Computed values

| formula | symmetry | case | theory | result | measured |
|---|---|---|---|---|---|
| LaLuTe₃ | No. 63 | - | r²SCAN+rVV10 | V/N 33 Å^3/atom | - |
| gamma′-Ni3Al | Pm-3m | - | r²SCAN | bulk modulus 203 GPa | bulk modulus = 173.9 GPa (L1_2) |
| AuNbSe₄ | No. 14 | - | r²SCAN+rVV10 | net spin moment 0.0 μB/atom | - |
| Sr₂RuNbO₆ | No. 98 | double counting: following, bands: r2scan, kelvin: 600 | r²SCAN+DMFT at 600 K | magnetic-ion PDOS normalized to the total DOS at the poorer DMFT gap edge (0 when the gap is absent or determined by a wide band) 0.00 % | - |
| V₉Cr₃Cu₃Ga₄SiC₄ | No. 146 | - | r²SCAN | E_form -0.3 eV/atom | - |
| LiNiPd2 | P4/mmm | - | GGA-PBEsol | E_form -0.2 eV/atom | - |
| RbPoO₃ | No. 221 | - | r²SCAN | bulk modulus 125 GPa | - |
| Ag₂CdGeTe₄ | No. 111 | - | r²SCAN+rVV10 | E_form -0.1 eV/atom | - |
| BaVC | No. 129 | - | r²SCAN | E_form -0.3 eV/atom | - |
| LiBaSr₂Sc₂GaAs₂O₅ | No. 119 | light: sun, lifetime: 1, gap: G0W0, bands: semilocal | G0W0 from r²SCAN, with r²SCAN's spin-orbit correction | calculated absorber band gap in the cell 2.05 eV | - |
| Al₂O₂(CO₃) | No. 2 | - | HSE06+D3 | V/N 10 Å^3/atom | - |
| Hf₂TiO₆ | No. 150 | - | r²SCAN | V/N 12 Å^3/atom | - |
| Eu₃Dy₂Si₃ | No. 140 | - | r²SCAN | energy relative to competing phases 17 meV per atom; DOS at the Fermi level 0.60 per eV per atom | - |
| Sc₃MgH₆ | No. 166 | - | r²SCAN | net spin moment 0.0 μB/atom | - |
| Sc₂FeRh₅B₂ | No. 127 | - | r²SCAN | net spin moment 0.5 μB/atom | saturation moment per atom = 0.33 μB (ordered Ti3Co5B2 type, maximum measured value) |
| V₃O₄ | No. 15 | - | r²SCAN+U | E_form -2.3 eV/atom | - |
| Si(CN2)2 | Pn-3m | - | DD-RSH-CAM | calculated bandgap energy 7.9 eV | - |
| Cu₅FeIn₆O₁₃ | No. 187 | - | r²SCAN+U | energy lowering from the most stable collinear to a spiral spin structure 12.8 meV per magnetic atom; magnitude of the spin-spiral wave vector q 725 ° per nm; spin-spiral period 5 Å; canting angle from collinear alignment of the spin spiral's closest spins that rotate relative to each other 60 deg | - |
| LaCu₅Si | No. 189 | - | r²SCAN | V/N 16 Å^3/atom | - |
| Ga₂TeF₄ | No. 7 | - | r²SCAN+rVV10 | ρ_calc 4.95 g/cm³; energy relative to competing phases 45 meV per atom | - |
| YPd₄Au₇ | No. 2 | - | r²SCAN | bulk modulus 147 GPa | - |
| GaSi3 | I-42d | - | r²SCAN | E_form 0.2 eV/atom | - |
| AgSi₂As₃ | No. 9 | no spin | r²SCAN+rVV10 | ρ_calc 4.89 g/cm³; cohesive energy E_c 3.67 eV/atom | - |
| ScMoSbO₆ | No. 61 | - | r²SCAN+rVV10 | V/N 13 Å^3/atom | - |
| D019 ZrNi3 | P63/mmc | - | r²SCAN | G 78 GPa; modulus of elasticity in tension 205 GPa | - |
| BiNi₂ScO₆ | No. 146 | - | r²SCAN+U | ρ_calc 6.78 g/cm³; energy relative to competing phases 54 meV per atom | - |
| CuFeHf₂O₆ | No. 29 | - | r²SCAN+U | E_form -2.8 eV/atom | - |
| BaMn₃FeF₁₁ | No. 161 | - | r²SCAN | calculated bandgap energy 0.4 eV | - |
| HfIr3B2 | P6/mmm | - | r²SCAN | V/N 13 Å^3/atom | - |
| Li14MgNi3N6 | P31m | - | r²SCAN | V/N 11 Å^3/atom | - |
| Ag3InHfO5 | P31m | - | r²SCAN | V/N 15 Å^3/atom | - |
| NbWCo₂ | No. 11 | - | r²SCAN | V/N 14 Å^3/atom | - |